DFT results

Cu2Ti3O8 (C2/m) by r2SCAN+U => shear modulus G 67 GPa, Young's modulus 175 GPa
Sr3Cu2Si3 (Cmcm, #63) by r2SCAN => V/N 23.8 Å3/atom
TaNb12In3 (Fm-3), (211) surface by r2SCAN => E_surf 2.20 J m-2
InAlTe3 (Cc, #9) by HSEsol => V/N 33.3 Å3/atom
NbRh7 (Fm-3m) by r2SCAN => defect-free London length λ_L calculated with r2SCAN, including the spin-orbit correction if any 35 nm, clean-limit coherence length 2057 nm, λ_ep⟨(ħω)²⟩ in r²SCAN, including any correction for spin–orbit coupling 166 meV², logarithmic average phonon frequency ω_log in r2SCAN, including any spin-orbit correction 20.2 meV
SrZn2O3 (Immm, #71) by r2SCAN => maximum directional lattice thermal conductivity at room temperature from the Boltzmann transport equation with r2SCAN 4.96 W/(m·K)
Ba2AgScO4 (P4/mmm, #123) by DD-r2SCANH with spin-orbit coupling => calculated band gap 3.83 eV
Hf2NbC3 (Immm, #71), (130) surface plane by r2SCAN => E_surf 1.70 J m-2
Y3BiTe3 (P21/m) by r2SCAN+rVV10 => net spin moment 0.00 Bohr magnetons per atom
AgInTeSe (I2_12_12_1, #24) by r2SCAN+rVV10 => maximum directional lattice thermal conductivity at room temperature from the Boltzmann transport equation with r2SCAN 0.77 W/(m·K)
Sr3P2O2S6 (C2/m, #12) by a calculation of effective masses (r2SCAN on HSE06's structure, without spin-orbit coupling) => electron DOS mass 1.12 mₑ, m*_DOS,h 3.04 mₑ, avg. m_h* 1.38 mₑ, smallest splitting between the lowest and next conduction bands near the conduction band minimum 0.73 eV, smallest principal value of the conduction-band effective mass tensor 0.43 mₑ, m*_e along the heaviest axis 5.49 mₑ
PtGeS (Pca2_1, #29) by r2SCAN => lattice contribution to the thermal conductivity along a at room temperature (Boltzmann transport, r2SCAN functional) 23.04 W/(m·K), κ_lat,b (300 K, BTE, r2SCAN) 18.99 W/(m·K), lattice thermal conductivity along [001] at room temperature obtained by solving the BTE with r2SCAN force constants 25.28 W/(m·K), phonon MFP at 50% of cumulative κ_L at room temperature from the Boltzmann transport equation with r2SCAN 141.9 nm, direction-averaged phonon thermal conductivity of the isotopically pure crystal at room temperature from the Boltzmann transport equation with r2SCAN 23.30 W/(m·K), four-phonon scattering rate of heat-carrying phonons normalized to their total rate at room temperature (Boltzmann equation, r2SCAN functional) 3.2 %
Ag2BeSnTe4 (I-4) by AMSET (on HSE06's bands) => electron mobility (μ_e) in the PD 297.6 cm²/Vs, hole mobility in the photodiode 131.1 cm²/Vs
Y2Al (Pnma) by r2SCAN => net spin moment 0.00 Bohr magnetons per atom
BaSr3Zr4Se12 (Pm, #6) by HSE06 => calculated band gap 0.87 eV
perfluoropentacene (C22F14) (P2_1/c, #14) by r2SCAN+D4 => compression modulus 15 GPa